Computed values

Sr$_{7}$W$_{4}$O$_{19}$ (space group C2/m, #12) was studied in DFT-r2SCAN (remark: has imaginary modes), where its most imaginary phonon frequency equals -57 cm-1 and its highest phonon frequency equals 889 cm-1.

C1b MnPtSn was studied in DFT-r2SCAN, where its mean on site force constant (Mn) equals 88 N/m, its mean on site force constant (Pt) equals 159 N/m and its mean on site force constant (Sn) equals 136 N/m.

CuMg$_{3}$Sn$_{2}$S$_{8}$ (space group Imm2, #44) was studied in DFT-r2SCAN, where its highest phonon frequency equals 426 cm-1, its mean phonon frequency equals 213 cm-1, its Debye temperature of the mean phonon frequency equals 410 K, its widest phonon gap equals 9 cm-1, its zero point energy equals 39.7 meV/atom and its isochoric specific heat at 298 K equals 0.501 J/(g K).

Within r2SCAN + spin-orbit coupling, p-type carriers in Pr(OH)$_{3}$ (space group P6$_{3}$/m, #176) is found to have a Seebeck coefficient at 300 K (doping 1e+18 per cm³) of 540 μV/K, a Seebeck coefficient at 300 K (doping 1e+19 per cm³) of 343 μV/K, a Seebeck coefficient at 300 K (doping 1e+20 per cm³) of 162 μV/K and a Seebeck coefficient at 300 K (doping 1e+21 per cm³) of 59 μV/K.

Within DFT-r2SCAN, Y$_{3}$IrO$_{7}$ (space group Cmcm, #63) (remark: has imaginary modes) is found to have a most imaginary phonon frequency of -76 cm-1 and a highest phonon frequency of 745 cm-1.

Within HSE06 + spin-orbit coupling, MoTe$_{2}$ (space group P$\bar{6}$m2, #187) is found to have a undoped Seebeck coefficient (600 K) of -213 μV/K and a undoped Seebeck coefficient (900 K) of -187 μV/K.

Within r2SCAN + spin-orbit coupling, electron carriers in Mg$_{2}$Rh$_{5}$AlB$_{2}$ (space group P4/mbm, #127) (remark: The undoped crystal's own electrons and holes change the coefficient by 10 μV/K or more up to 10²¹ per cm³ at 300 K, up to 10²¹ at 600 K and up to 10²¹ at 900 K, and the second set's often at heavier doping and lower temperature too. Those values, of which some even have their sign reversed, hang on the overlap, and on giving electrons and holes the same relaxation time. r2SCAN can close a real gap) is found to have a Seebeck coefficient at 900 K (doping 1e+18 per cm³) of 23 μV/K, a Seebeck coefficient at 900 K (doping 1e+19 per cm³) of 23 μV/K, a Seebeck coefficient at 900 K (doping 1e+20 per cm³) of 23 μV/K and a Seebeck coefficient at 900 K (doping 1e+21 per cm³) of 26 μV/K.

Within DFT-HSE06, holes in KSmTe2 (space group R-3m) is found to have a Seebeck coefficient at 900 K (doping 1e+18 per cm³) of 645 μV/K, a Seebeck coefficient at 900 K (doping 1e+19 per cm³) of 447 μV/K, a Seebeck coefficient at 900 K (doping 1e+20 per cm³) of 254 μV/K and a Seebeck coefficient at 900 K (doping 1e+21 per cm³) of 96 μV/K.

P-type carriers in Sc$_{2}$In$_{4}$O$_{9}$ (space group P$\bar{3}$c1, #165) was studied in r2SCAN + spin-orbit coupling, where its Seebeck coefficient at 300 K (doping 1e+18 per cm³) equals 638 μV/K, its Seebeck coefficient at 300 K (doping 1e+19 per cm³) equals 440 μV/K, its Seebeck coefficient at 300 K (doping 1e+20 per cm³) equals 251 μV/K and its Seebeck coefficient at 300 K (doping 1e+21 per cm³) equals 115 μV/K.

Sr$_{3}$AlP$_{3}$ (space group Pnma, #62) (calculated at 300 K) was studied in r2SCAN+rVV10, where its frequency below which heat is carried (50%) equals 50 cm-1 and its frequency below which heat is carried (90%) equals 141 cm-1.

Within DFT-r2SCAN, RbSrPO$_{4}$ (space group Pnma, #62) (remark: has imaginary modes; without LO-TO splitting) is found to have a highest zone-center phonon frequency of 1066 cm-1.

Holes in MgTa2N4 (space group Cmcm) was studied in HSE06 + spin-orbit coupling, where its Seebeck coefficient at 300 K (doping 1e+18 per cm³) equals 388 μV/K, its Seebeck coefficient at 300 K (doping 1e+19 per cm³) equals 199 μV/K, its Seebeck coefficient at 300 K (doping 1e+20 per cm³) equals 68 μV/K and its Seebeck coefficient at 300 K (doping 1e+21 per cm³) equals 62 μV/K.